DFT results

A surface Ta atom (bonded to 5 N, and to F of the adsorbate; 0.5 Å below the adsorbate-free surface's top heavy atom; one of 3 alike) beside reacted ClF3 (split into Cl (on Ta) and 3 × F (on Ta)) on bare cubic TaN(100), distorted (coverage 0.65 per nm²) was studied in RPBE ΔSCF on r2SCAN+rVV10 geometries (remark: its lab check passed, but had no case like this; the thin slab distorts; the surface is metastable, as it has a lower form; the slab is probably too thin, so it may be 0.4 eV off; its calibration, in a metal, may not carry over; other products may be lower), where its core-level Ta 4f7/2 binding energy (from the Fermi level, calibrated to one measured line) equals 24.18 eV.